Calculated properties

Calculations on Pb at the In position (PbIn) (site 2 of 2) in KScIn₂Br₆ in R3 (substitution level 1/6) with AM05 yield a substitution energy E_sub of 1.24 eV.
With DFT (PBEsol), we obtain for Sn substituting for P (4-fold site) in MgP2 in Cmce (1 in 24) a substitution energy E_sub of 1.54 eV.
With r2SCAN meta-GGA, we obtain for Pb at the Bi position (PbBi) in Pd₃Bi₃Sb in R3̄ (substitution level 1/12) (remark: doubtful: it includes the strain energy of another functional's geometry) a substitution energy E_sub of -0.14 eV.
Calculations on Cd substituting for In in LiZrPdIn in F-43m (1 in 8) with optB88-vdW (remark: doubtful: it includes the strain energy of another functional's geometry) yield a substitution energy E_sub of 0.94 eV.